formula, symmetry, case, method, remark, result
4H-silicon carbide, -, "vanadium atom occupying a Si lattice site complexed with Si on the C site, 4H polytype, charge +2, Cs symmetry, local vibrational mode: the 2nd highest of 5, mostly of atoms other than the defect's Si, in a phonon gap", RPBE at r2SCAN's lattice, "its lab check passed, but had no case like this", harmonic vibrational frequency 696 1/cm
BI₃ on Mo(321), -, -, rev-vdW-DF2, "this method missed its lab check; an adsorbate has partly split; some starts fell apart, so it may be short-lived", "adsorbate binding energy (negative = attractive) -2.33 eV; reaction energy to form it from the gases HI, BH₃ and H₂ -4.03 eV"
the gas-phase reaction WEtF5 → WF5 + Et, -, -, a collision-limit estimate on ωB97M(2)//PBE0-D3(BJ), not checked against measurements, common logarithm of an upper bound on the high-pressure-limit rate constant in s⁻¹ at 200 °C -1.5; common logarithm of an upper bound on the high-pressure-limit rate constant in s⁻¹ at 300 °C 2.3; common logarithm of an upper bound on the high-pressure-limit rate constant in s⁻¹ at 400 °C 4.9
antipolar o-ZrO₂ (Pbca) with 3.12% Ba cation substitution compensated by 1.56% vacancies on the O sublattice, -, "clamped to the polar phase's (111) plane at -3% biaxial strain, in its own lowest orientation, one quasi-random Zr31BaO63 cell", LDA, not checked against measurements, relative energy (polar Pca2_1 film = 0) -32.0 meV per formula unit
the gas-phase dissociation MoCp(NH2)2 → Mo(NH2)2 + Cp, -, -, r2SCAN-D4//ωB97X-D3(BJ), not checked against measurements; a ground state's spin is unsure, bond dissociation energy (BDE) at 0 K 3.25 eV
monoclinic ZrO₂(001)/amorphous SiO₂ stack, -, O atom (bonded to 3 Zr at 2.06 to 2.11 Å; 5.9 Å into the monoclinic ZrO2 from the interface) in a stack, HSE06 ΔSCF, atoms' shifts narrowly missed their lab check; one small model of the interface, ΔE_B(O 1s) relative to the average inside monoclinic ZrO₂ -0.23 eV
(2×1)-reconstructed Si(100) surface with each dimer atom capped by one H, -, "Cl atom (bonded to Ta; Cl-Ta 2.25 Å) of intact adsorbed TaCl5, coverage 0.85 per nm²", PBEsol ΔSCF on r2SCAN+rVV10 geometries, "its lab check passed, but had no case like this", Cl 2p3/2 XPS binding energy referred to the vacuum level of the surface before adsorption and calibrated to a single measured peak 204.49 eV
bare amorphous InGaZnO4, -, "surface Ga atom (bonded to H and 3 O; 1.8 Å below the adsorbate-free surface's top heavy atom) beside reacted SiH4 (split into SiH3 (on O) and H (on Ga)), coverage 0.86 per nm²", PBEsol ΔSCF on r2SCAN+rVV10 geometries, "its lab check passed, but had no case like this; one small patch, and a learned potential made the glass; other products may be lower", Ga 2p3/2 core-level shift with respect to the substrate line 0.05 eV
perovskite phase of BaZrO₃, -, "(001) film at -3% biaxial strain, space group I4/mcm, pseudocubic axes a ≤ b", PBEsol on r2SCAN+rVV10 geometries, not checked against measurements, a-axis Born effective charge averaged over the O atoms -2.97 e; bb component of the Born effective charge tensor averaged over O sites -2.97 e; mean O Born charge Z* parallel to the c axis -2.88 e
isolated Sc⁰–Ta⁰ atom pair, -, "lowest electronic state found, spin-unrestricted", scalar-relativistic r2SCAN, -, total spin squared ⟨S²⟩ at an interatomic distance of 0.7 Å 0.00; total spin squared ⟨S²⟩ at an interatomic distance of 0.8 Å 0.00; total spin squared ⟨S²⟩ at an interatomic distance of 0.9 Å 2.01; total spin squared ⟨S²⟩ at an interatomic distance of 1 Å 2.01; total spin squared ⟨S²⟩ at an interatomic distance of 1.1 Å 2.01; total spin squared ⟨S²⟩ at an interatomic distance of 1.2 Å 2.01
"a free-standing (10-10) film of 4 cation layers cut from α (corundum, R-3c) Al2O3", -, "indexed on a 4.8 × 4.8 × 13.0 Å cell, bare", r2SCAN+rVV10, "this method missed its lab check; the film left that phase as it relaxed, and what it became depends on the search", "expansion (+) or contraction (−) of the 1–2 cation layer spacing relative to bulk (numbering starts at the outermost layer, both faces averaged) -3.9 %; expansion (+) or contraction (−) of the 2–3 cation layer spacing relative to bulk (numbering starts at the outermost layer, both faces averaged) 23.9 %"
non-crystalline Si₃N₄ with 4.3 surface NH₂ and 4.3 surface NH per square nanometer, -, "reaction RuO4 → RuO4* (in which the surface's Si-N bond parts) at a full inhibitor layer of butyltrihydroxysilane (bound by Si(nBu)(OH)3 + NH2* → SiC4H11O3* + NH3; 3.4 per nm²), 1.16 nm² cell", rev-vdW-DF2//r2SCAN+rVV10, "not checked against measurements; a structure isn't fully relaxed; from a constrained structure, not a true saddle; its edge-sharing tetrahedra may be unusually reactive; its electronic state is in doubt; one patch of a glass that a learned potential made; the slab has a lower form", "TS energy relative to separated reactants 3.02 eV; activation barrier from the adsorbed state 3.34 eV; ΔE_TS = E_TS(with inhibitor) − E_TS(without inhibitor), best site on each surface 2.70 eV"
gas-phase dissociative ionization e⁻ + InMeF(dmp) → InMe(dmp)⁺ + F + 2 e⁻, -, dmp: 3-dimethylaminopropyl, B2GP-PLYP-D3(BJ)//ωB97X-D3(BJ), not checked against measurements, minimum energy thermochemically required for the reaction at 0 K 10.29 eV
Ga dangling bond backed by two As atoms and one O atom near the Al₂O₃ interface with the cation-terminated (001) face of In₀.₅Ga₀.₅As, -, "0.5 Å into the In0.5Ga0.5As from interface 1, the upper cation-terminated (001) face of In0.5Ga0.5As against Al2O3, total charge -1, reaction: Ga-H + H in a bond of the channel → bare Ga + H2", HISS + transition-state theory with a kT/h prefactor, one path at one site in one model; the bonds that change differ from those named; not checked against measurements, log10 of the ZPE-corrected forward rate constant in s⁻¹ at 125 °C 3.8; log10 of the ZPE-corrected forward rate constant in s⁻¹ at 400 °C 7.8; base-10 logarithm of the reverse rate constant (s⁻¹) including zero-point energy at 125 °C 8.2; base-10 logarithm of the reverse rate constant (s⁻¹) including zero-point energy at 400 °C 10.3
clean amorphous HfO₂, -, "tetrakis(ethylmethylamido)hafnium adsorbed, 1.19 nm² cell", transition-state theory on HSE06-D3(BJ)//r2SCAN+rVV10, not checked against measurements; crowded by its periodic images; one patch of a glass that a learned potential made; the adsorbed molecule has a nearly broken bond, k_B T² d ln k_des/dT for molecular desorption at 250 °C 3.83 eV; log10 of the molecular desorption rate constant in s⁻¹ at 150 °C -23.3; log10 of the molecular desorption rate constant in s⁻¹ at 250 °C -14.6; log10 of the molecular desorption rate constant in s⁻¹ at 350 °C -8.7; log10 of the molecular desorption rate constant in s⁻¹ at 450 °C -4.5
3L-WSe₂ in the AbA-BcB-AbA configuration, -, "sites lettered from the bottom, anions in capitals", rev-vdW-DF2, not checked against measurements, vacuum-aligned VBM (upper-side vacuum) -5.101 eV; conduction band minimum relative to the top vacuum level -3.929 eV
gaseous (CF3)2C=CH2, -, name: hexafluoroisobutene, ωB97M-V//ωB97X-D3(BJ), -, "E(cation, optimized) − E(cation, neutral geometry) -0.45 eV"
perovskite phase of KTaO₃, -, "(001) film at -3% biaxial strain, space group P4mm, pseudocubic axes a ≤ b, single domain at 0 K and fixed strain", r2SCAN+rVV10 with PBEsol's Born charges and ε∞, this method missed its lab check; functionals give different space groups; the soft mode is very sensitive to the pseudopotentials, average static dielectric constant 28.3; static out-of-plane permittivity 16.4; ε_s along a 34.2; static relative permittivity along the b axis 34.2; c-axis static dielectric constant 16.4
PdO₂ (palladium dioxide), P4₂/mnm, -, r2SCAN+rVV10//rev-vdW-DF2, not checked against measurements; counts from a falsely ferromagnetic state of an element; has imaginary modes; open d shells are described poorly without a U, "Δ_fG at T = 200 °C, harmonic, referenced to Pd(s) + O₂(g) at p(O₂) = 1 bar -0.175 eV atom⁻¹; Δ_fG at T = 300 °C, harmonic, referenced to Pd(s) + O₂(g) at p(O₂) = 1 bar -0.119 eV atom⁻¹; Δ_fG at T = 400 °C, harmonic, referenced to Pd(s) + O₂(g) at p(O₂) = 1 bar -0.065 eV atom⁻¹"
an extra Ru atom in amorphous LaAlO3, -, Fermi level at mid-gap, r2SCAN, not checked against measurements; a learned potential made the glass, equilibrium charge state 2 e
bare Cu(111) surface, -, "reaction Mo(NtBu)2(NMe2)2 → Mo(NtBu)(NMe2)2* + NtBu* (Mo(NtBu)2(NMe2)2 = bis(tert-butylimido)bis(dimethylamido)molybdenum), 1.48 nm² cell, gas at 10 Pa", transition-state theory on rev-vdW-DF2//r2SCAN+rVV10, this method missed its lab check on sticking probabilities; with estimated vibrations, decadic logarithm of the rate coefficient in s⁻¹ for reaction out of the adsorbed state at 250 °C 2.7
Ni₂Si (dinickel silicide), Pnma, "randomly placed Si atoms on Ni sites, 6.2 per 100 lattice sites, or 9% of the Ni sites", PBEsol, -, typical nearest-neighbor distance d(Si–Si) 2.56 Å; typical distance d(Si–Ni) to the closest Ni atom 2.28 Å; typical nearest-neighbor distance d(Ni–Ni) 2.50 Å
a-SiO₂ with a surface OH coverage of 4.1 per nm², -, "reaction O-H* + TiCl4 → O-TiCl3* + HCl at a full inhibitor layer of bis(dimethylamino)dimethylsilane (bound by SiMe2(NMe2)2 + H* → SiC4H12N* + C2H7N; 2.1 per nm²), less one molecule per cell,, 1.45 nm² cell, gas at 10 Pa", transition-state theory on r2SCAN+rVV10, not checked against measurements; one patch of a glass that a learned potential made; the reference layer relaxed to a lower form; the slab has a lower form; with estimated vibrations, "k_B T² d ln k_des/dT for the gaseous product at 250 °C 0.28 eV; log10 of the prefactor of desorption of the gaseous product in s⁻¹ at 250 °C 15.2; lg(k_des/s⁻¹) for gaseous product desorption, T = 250 °C 12.5"
GeCl₄ adsorbed on Ru(0001)-(2×2)-O with 0.25 ML O in hcp hollows, -, "coverage 0.99 per nm², reacted: split into GeCl2 (on O and Ru) and 2 × Cl (on Ru), 2 Ge-Cl bonds opened", vdW-DF2, not checked against measurements; other products may be lower, adsorption energy of the reacted state relative to the gas-phase molecule (negative if exothermic) -2.17 eV